Simulation summary

O vacancy with one H inside, in amorphous InZnO (cation ratio In:Zn = 2:1), mean over 6 sites with 3 In around the site, Fermi level at the conduction band minimum, against ½O2 and ½H2
functional: HSE06 hybrid DFT
remark: a learned potential made the glass; not checked against measurements; some of its traps are shallow in r2SCAN, and may ionise in a larger cell
energy of formation for charge state -1: 4.21 eV

Al(dmap)Cl adsorbed on Al-terminated θ-CuAl2(001), dmap: 1-dimethylamino-2-propoxide
functional: RPBE//rev-vdW-DF2
remark: the same calculation in rev-vdW-DF2 missed its lab check
formation energy (against Al(s), CH4(g), H2O(g), NH3(g), HCl(g) and H2(g)): 2.85 eV

cyclo[CH2CH2CHCHCH] adsorbed on Ni/Si-terminated NiSi(010) (axes b < a < c)
functional: r²SCAN+rVV10//rev-vdW-DF2
remark: the same calculation in rev-vdW-DF2 missed its lab check
ΔE_form (ref. CH₄(g) and H₂(g)): 3.92 eV

O adatom on Mo(321) already carrying 16.2 Si atoms/nm², simulation cell of 1.11 nm² in the surface plane
functional: rev-vdW-DF2
remark: this method missed its lab check on clean surfaces
ΔE_form (ref. H₂O(g) and H₂(g)): -1.10 eV
change in adsorbate binding energy from the clean surface (positive = weakened, negative = strengthened): 0.72 eV

CCHCHC* on Si-terminated NbSi₂(10-12)
functional: rev-vdW-DF2
remark: this method missed its lab check
ΔE_form (ref. CH₄(g) and H₂(g)): 4.20 eV

Ir(CH₂CHCH₂)₂ on CH₃C-precovered Ir(111) (3.7 CH₃C/nm²), simulation cell of 1.61 nm² in the surface plane
functional: optB88-vdW//rev-vdW-DF2
remark: the same calculation in rev-vdW-DF2 missed its lab check on clean surfaces
formation energy referenced to solid Ir and gas-phase CH₄ and H₂: 5.25 eV

chlorine substituting for oxygen in amorphous InGaZnO₄, Fermi level at the conduction band edge, reference states ½Cl₂ and ½O₂, oxygen site with original nearest neighbors Zn (1.97 Å) and In (2.06, 2.20, 2.21 Å)
functional: HSE06 (relaxed in HSE06)
remark: a learned potential made the glass; not checked against measurements; one site in one model
energy of formation for charge state +1: 2.07 eV
energy of formation for charge state -1: 2.82 eV

silicon vacancy close to the Si(001)/Si₄O₅N₂ interface, on the Si side, 1.8 Å from interface 2, site with 4 Si nearest neighbors, Fermi level at the Si valence band maximum, Si reservoir
functional: HSE06 hybrid DFT
remark: one site in one model; includes a wider rearrangement of the stack; not converged with the cell's size; not checked against measurements
formation energy for a defect charge of +1: 3.44 eV
formation energy for a defect charge of -1: 4.13 eV
formation energy for a defect charge of -2: 5.38 eV

CH₃N/β-Mo₂N(001) (mixed Mo/N termination)
functional: RPBE//rev-vdW-DF2
remark: the same calculation in rev-vdW-DF2 missed its lab check
formation energy relative to CH₄(g), NH₃(g) and H₂(g): 0.93 eV

F on O's site in amorphous In-Ga-Zn oxide (In:Ga:Zn = 3:2:1), at an O site originally bonded to Ga at 1.89 Å, Zn at 1.94 Å, In at 2.18 Å, In at 2.49 Å, Fermi level at the conduction band minimum, against ½F2 and ½O2
functional: DD-PBE0
remark: a learned potential made the glass; not checked against measurements; one site in one model
energy of formation for charge state +1: -0.42 eV
energy of formation for charge state -1: 1.52 eV

Si₂* on Si-terminated NiSi₂(111)
functional: r²SCAN+rVV10//rev-vdW-DF2
remark: the same calculation in rev-vdW-DF2 missed its lab check; an adsorbate's atoms are at most weakly bonded to each other; some starts fell apart, so it may be short-lived
ΔE_form (ref. SiH₄(g) and H₂(g)): 0.88 eV

H adatom on Rh(111) already carrying 23.5 B atoms/nm², simulation cell of 1.57 nm² in the surface plane
functional: r²SCAN+rVV10//rev-vdW-DF2
remark: the same calculation in rev-vdW-DF2 missed its lab check on clean surfaces; the layer has a lower arrangement that the search missed; the search may have missed a lower arrangement of the layer; the slab's lower magnetic state isn't used
formation energy w.r.t. H₂ gas: -0.69 eV

PH₂* on Si-terminated CoSi₂(111)
functional: r²SCAN+rVV10//rev-vdW-DF2
remark: the same calculation in rev-vdW-DF2 missed its lab check
ΔE_form (ref. PH₃(g) and H₂(g)): -1.33 eV

Al(N(CH3)2) adsorbed on Al/Co-terminated CoAl(110)
functional: r²SCAN+rVV10//rev-vdW-DF2
remark: the same calculation in rev-vdW-DF2 missed its lab check; the slab's lower magnetic state isn't used
formation energy w.r.t. Al(s) + CH₄(g) + NH₃(g) + H₂(g): 0.11 eV

SiCl₃ on (131)-oriented C54 TiSi₂ with a mixed Si/Ti terminating layer (crystal axes chosen so that a < b < c)
functional: RPBE//rev-vdW-DF2
remark: the same calculation in rev-vdW-DF2 missed its lab check; some starts fell apart, so it may be short-lived
formation energy relative to HCl(g), SiH₄(g) and H₂(g): -3.12 eV

Ir(CH3C(O)CHC(CH2)O)(CO)2 adsorbed on Si-terminated IrSi(011) (axes b < a < c)
functional: rev-vdW-DF2
remark: this method missed its lab check; a bond is so stretched that an adsorbate may be little more than its pieces
formation energy w.r.t. Ir(s) + CH₄(g) + H₂O(g) + H₂(g): 7.05 eV